Task: estimate the r2SCAN result for monoclinic Sc3GdO6 [Pc].
Answer: density 5.30 g/cm³, energy above competing phases 37 meV/atom and cohesive energy 7.11 eV/atom

Task: estimate the r2SCAN result for monoclinic HfScGe2N5 [C2/m].
Answer: density 5.79 g/cm³ and cohesive energy 5.66 eV/atom

Task: estimate the r2SCAN result for monoclinic WNbZrN5 [P21].
Answer: volume 13.2 Å³/atom

Task: estimate the r2SCAN result for tetragonal NbZrO4 [I41md].
Answer: shear modulus 85 GPa and Young's modulus 226 GPa